| Compound | Symmetry | System | Theory | Remark | Result |
|---|---|---|---|---|---|
| YMoC2 (yttrium molybdenum carbide) | #194 | - | PBEsol+DMFT | - | largest local d moment surviving at long times in the paramagnet 0.071 μ_B; largest instantaneous d-shell moment m_inst 1.722 μ_B; effective mass enhancement 1.046 |
| intermetallic ZrRhAl2 | #63 | - | DFT (PBEsol) | - | bulk resistivity at room temperature 42 uOhm cm |
| intermetallic Ti2Mo2Pt | #139 | - | DFT-LDA | doubtful: it includes the strain energy of another functional's geometry | E_form -0.5 eV atom⁻¹ |
| CdZn3STe3 | #38 | - | HISS | - | calculated band-gap energy 2.0 eV |
| RbKBaSrCl6 | #146 | - | DFT (PBEsol) | - | E_form -2.3 eV atom⁻¹ |
| intermetallic TiRuAl2 | #216 | at a pressure of 8 GPa | PET-OMat-S (machine-learned potential) | - | V/N 14 Å^3/atom |
| intermetallic Zr8LiPdAg2 | #139 | - | GAM | - | DOS within ~0.4 eV of EF 0.732 states/eV per atom; ΔE_mix vs. P4/mmm Zr4PdAg and P4/mmm Zr4LiAg 2.152 meV per atom |
| AgCuCdSnSeS3 | #1 | (010) plane strained biaxially by -1.5% | r2SCAN meta-GGA | - | calculated band-gap energy 0.3 eV |
| NaBaAlH6 | F-43m | - | DD-r²SCANH | - | calculated band-gap energy 5.0 eV |
| LaLuNb2O8 | Cm | -1% biaxial strain in the (001) plane | PET-MAD-S 1.6 (machine-learned potential) | - | V/N 13 Å^3/atom |
| BAl2N3 | #36 | - | HISS | - | calculated band-gap energy 6.8 eV |
| Al2Ga2SbAs3 | #25 | - | DFT (PBEsol) | - | V/N 24 Å^3/atom |
| Mg4ZnO5 (magnesium zinc oxide) | #166 | at a pressure of 12 GPa | AM05 | - | V/N 9 Å^3/atom |
| Ba3SrAg4S6 (barium strontium silver sulfide) | #8 | at the lattice parameters of Ba3SrAg4Se6 | PET-OMAD-S (machine-learned potential) | - | lowest zone-centre optic mode frequency (negative when imaginary) 24.93 cm-1 |
| NbZr3C2N2 | Cmmm | - | PET-OMAD-S (machine-learned potential) | - | lowest zone-centre optic mode frequency (negative when imaginary) 147.7 cm-1 |
| BaSrAg2P2 (barium strontium silver phosphide) | #164 | - | DFT (PBEsol) | - | elastic stiffness coefficient c44 34.73 GPa; ν (Hill average) 0.242; longitudinal sound velocity vl (polycrystalline) 4.382 km/s; vt (polycrystal) 2.555 km/s; Debye characteristic temperature from elastic data 293.6 K |